Calculated properties

[PBEsol] tetragonal Mg2SnSiN4 (I-4): lowest q = 0 optical phonon frequency ν_opt (minus sign if imaginary) = 225.7 cm^-1, ε∞ (isotropic average) = 5.223
[PET-MAD-S 1.6 (machine-learned potential)] monoclinic Pb6S3Se2Te (C2/m): lowest q = 0 optical phonon frequency ν_opt (minus sign if imaginary) = 30.90 cm^-1
[PBEsol] LaAgF4 (R-3m): lowest q = 0 optical phonon frequency ν_opt (minus sign if imaginary) = 43.74 cm^-1
[PBEsol] orthorhombic Hf2ZrMoPb2 (Immm): lowest q = 0 optical phonon frequency ν_opt (minus sign if imaginary) = 38.07 cm^-1